Simulation summary

bare β-phase Si3N4 (0001) surface, reaction Hf(NMe2)4 → Hf(NMe2)3* + NMe2* (dissociative adsorption), 1.50 nm² cell by HSE06-D3(BJ)//r2SCAN+rVV10 (remark: r2SCAN+rVV10 missed its lab check on barriers; a higher saddle may lie on the way; other bonds change too; the saddle may be that of another motion) → activation energy of the reverse reaction 0.57 eV
cubic GaAs, B interstitial defect (B_i), charge +1, no free-carrier scattering by r2SCAN + T-matrix and Boltzmann transport (remark: this method missed its lab check on dopants that give free carriers; the defect's scattering is probably a little low) → lattice contribution to the thermal conductivity at 300 K with 1 × 10¹⁷ defects per cm³ 42.5 W m-1 K-1, phononic thermal conductivity at 300 K with 1 × 10¹⁸ defects per cubic centimeter 41.8 W m-1 K-1, lattice thermal conductivity (LTC) with 1 × 10^19 defects/cm^3 at T = 300 K 36.6 W m-1 K-1, k_ph (300 K, defect conc. 1e20 cm⁻³) 21.7 W m-1 K-1, lattice thermal conductivity κ_L (300 K, 1e21 defects/cm³) 9.08 W m-1 K-1
ZrHfO4 [No. 2], Ga atom occupying a Zr lattice site (Ga_Zr), an ordered alloy by DD-RSH-CAM → d_NN(Ga–O) at q = -3 2.08 Å, Ga dopant offset from the lattice site at q = -3 0.18 Å
I-covered Pt(111) at a coverage of 7.5 I atoms/nm², starting from the clean surface, removal of one surface atom as PtI4(g), 0.80 nm² cell by RPBE//r2SCAN+rVV10 (remark: not checked against measurements; a rebuilt layer, which a real surface needn't reach; an upper bound) → ΔE_rem (minimum over sites found, any ligands supplied by the surface) 2.37 eV
isolated Se adatom on an unsupported InSe monolayer by HSE06 → stable defect charge q (E_F = midgap) 0.00 e, maximum stable defect charge q_max 1 e, lowest stable charge state 0.00 e
fluorite CaF2, O atom occupying a F lattice site adjacent to a F-site vacancy (O_F–V_F), charge 0, atom: Ca with 1 O at 2.21 Å and 6 F at 2.31 to 2.42 Å, 2.2 Å from the defect by r2SCAN ΔSCF (remark: such values missed their lab check, which had only other elements) → Ca 2p binding energy shift with respect to the pristine bulk -1.08 eV, initial-state term of ΔE_B(Ca 2p) (defective minus perfect crystal) -0.71 eV, final-state contribution to the Ca 2p core-level shift relative to the perfect crystal -0.37 eV
w-AlN, H interstitial defect (H_i), charge -1 by HSE06 → smallest eigenvalue of the on-site force-constant matrix of H 6.7 eV/Å², middle eigenvalue of the on-site force-constant matrix of H 10.3 eV/Å², maximum principal value of the onsite force-constant tensor Φ_ii of the hydrogen atom 10.3 eV/Å²
InGaZnO4 (amorphous, low density, 5.53 g/cm³), Ga atom (neighbours O at 1.80, 1.81 and 1.82 Å; nearest metal Zn at 2.96 Å; 1.92 Å from the defect) at an O vacancy (charge +1; the missing O was bonded to 2 In, 1 Ga and 1 Zn; nearest metals Zn at 1.7 Å, Ga at 1.9 Å, In at 2.3 Å, In at 2.7 Å and Zn at 3.8 Å) by HSE06 on r2SCAN geometries (remark: not checked against measurements; a learned potential made the glass; this method's Ga and In couplings were 30 to 70% too small in two measured radicals; the isotropic part lacks core polarization; this form is never the stable one in HSE06) → isotropic average Tr(A)/3 of the ⁶⁹Ga hyperfine tensor 183 MHz, principal hyperfine parameter A_ii(⁶⁹Ga), smallest by absolute value 154 MHz, ⁶⁹Ga hyperfine tensor eigenvalue of second-largest magnitude 155 MHz, ⁶⁹Ga hyperfine principal value (largest in magnitude) 241 MHz
w-Zn0.67Mg0.33O with 2.08% Ti and 2.08% compensating vacancies on the cation sublattice, stress-free, one quasi-random Zn30Mg16TiO48 cell, uniform polarization reversal through the layered hexagonal structure by r2SCAN+rVV10 (remark: this method missed its lab check; real films switch at far lower fields) → E_c (intrinsic, max. path slope, forward) 8.8 MV/cm, homogeneous-switching coercive field from the path's steepest slope, backward 4.5 MV/cm
diamond-cubic Ge [Fd-3m], O on Ge's site, at the measured lattice, charge 0, C2v symmetry by r²SCAN → ⟨d(O–Ge)⟩ (defect O, 2 neighbors, 64-site cell, 1 k-point) 1.854 Å, net integrated spin magnetization 0 Bohr magnetons
Zn/Hf co-substituted wurtzite AlN with cation-site fractions of 8.33% Zn and 8.33% Hf, (0001) film at -1% biaxial strain, one quasi-random Al40Zn4Hf4N48 cell by r²SCAN (remark: not checked against measurements) → a-axis length 3.134 Å, c-axis lattice constant 5.050 Å
reaction Al(Me-amd)(CH3)* → Al(CH3)* + Me-amd* on Ru(0001), Me-amd: N,N'-dimethylacetamidinate by rev-vdW-DF2 (remark: this method puts whole depositions too far uphill) → ΔE_r (each adsorbed species calculated separately) 0.10 eV
an isolated pair of neutral Ca and Sn atoms, lowest electronic state found, classical scattering by the repulsive part of the potential, by centre-of-mass energy by scalar-relativistic ωB97M-V (remark: not checked against measurements) → transport cross section at 100 eV 4.71 Å², transport cross section at 300 eV 2.76 Å², transport cross section at 1000 eV 1.42 Å², transport cross section at 3000 eV 0.708 Å²
gas-phase cleavage of the parent ion RuF4⁺ into the fragment ion RuF3⁺ and atomic F by ωB97M-V//ωB97X-D3(BJ) (remark: not checked against measurements; a ground state's spin is unsure) → energy change on dissociation at 0 K 2.41 eV
monolayer MoS2 with 5.7 F per nm² adsorbed, removal of one surface atom as S2F(g), 1.40 nm² cell by rev-vdW-DF2//r2SCAN+rVV10 (remark: not checked against measurements; a rebuilt layer, which a real surface needn't reach; an upper bound; its electronic state is in doubt) → ΔE_rem (minimum over sites found, any ligands supplied by the surface) 0.11 eV
bare InP(110) following fluorine adsorption, 12.2 × 10¹⁴ cm⁻² F added, 1.47 nm² cell by HSE06//r2SCAN+rVV10 (remark: a rebuilt layer, which a real surface needn't reach; r2SCAN+rVV10 missed its lab check on level shifts) → HOMO level of the slab's upper half relative to vacuum -6.78 eV, lowest unoccupied state in the upper half of the slab, referenced to the vacuum level -4.76 eV